Calculated properties

an O vacancy in amorphous In2O3, 180-atom sample no. 2 by HSE06 (relaxed in HSE06) (remark: a learned potential made the glass; not checked against measurements; corrected for the glass's own relaxation) → migration energy for long-range transport measured from the global-minimum site, charge state +2 0.99 eV
zinc-blende Ge0.5Si0.5, Ga_Ge defect, ordered cell, defect charge -1, defect density 1e20 cm⁻³, scattering by free carriers not included by r²SCAN + T-matrix and Boltzmann transport (remark: this method missed its lab check on dopants that give free carriers; the real, disordered material conducts heat much less well) → average phonon-defect scattering rate at 0.5 THz due to the mass difference only 1.6e-05 ns⁻¹, average phonon-defect scattering rate at 1 THz due to the mass difference only 0.00027 ns⁻¹, average phonon-defect scattering rate at 1.5 THz due to the mass difference only 0.0016 ns⁻¹, average phonon-defect scattering rate at 2 THz due to the mass difference only 0.0069 ns⁻¹, average phonon-defect scattering rate at 3 THz due to the mass difference only 0.11 ns⁻¹, average phonon-defect scattering rate at 4 THz due to the mass difference only 0.18 ns⁻¹
α-cristobalite SiO2(101) with 4.9 Q³ silanols/nm², C atom (in C5H13O2Si; bonded to 3 H and C) of the adsorbed product of the step O-H* + Si(nPr)(OMe)3 → O-Si(nPr)(OMe)2* + MeOH, coverage = 0.61/nm2 by HSE06 ΔSCF on r²SCAN+rVV10 geometries (remark: not checked against measurements; the product may have lower forms) → core-level C 1s binding-energy shift (relative to C bonded to 3 H and C in gaseous Si(nPr)(OMe)3) -0.22 eV
ZrO2 (polar orthorhombic, No. 29) doped with Ta on 12.5% of cation sites and N on 6.25% of anion sites, no applied stress, one quasirandom Zr28Ta4O60N4 supercell, single-domain homogeneous reversal, Pbcm-mediated, O crossing from one side of the cation planes to the other by DFT (LDA) (remark: not checked against measurements) → switching barrier Eb 124.8 meV per formula unit, relative energy of the reversed state (initial state = 0, dopants not redistributed) 8.4 meV per formula unit, Ps along c (ΔP/2) 65.5 μC/cm²